DFT results

Crystal	Space group	Case	Functional	Remark	Relative energy vs. the Amm2 ordering with 67% heteroatomic pairs [meV/atom]
Y3Cu3AlIn2	Amm2	Amm2-type order, 33% pairs of dissimilar atoms	BEEF-vdW	doubtful: it includes the strain energy of another functional's geometry	3.007
Ru2PdNi3GeSi2	Amm2	Amm2 order with 33% unlike pairs	SOGGA	doubtful: it includes the strain energy of another functional's geometry	-16.28